Simulation summary

| compound | space group | system | theory | vacuum work function [eV] | experiment |
|---|---|---|---|---|---|
| VTiN2(110) surface | P4/mmm, no. 123 | t_film = 4.1 Å | PBEsol | 3.17 | - |
| WP | P-6m2 | (11-20) surface, 4.8 Å film | PW91 | 4.51 | - |
| silver (Ag) | - | (111)-oriented surface, t_film = 9.6 Å | PBEsol | 4.62 | work function = 4.5 eV (single crystal, (111) face, 298 K, UPS secondary electron cutoff) |
| NbTiO4(010) surface | Cmmm, no. 65 | t_film = 6.8 Å | PBEsol | 4.13 | - |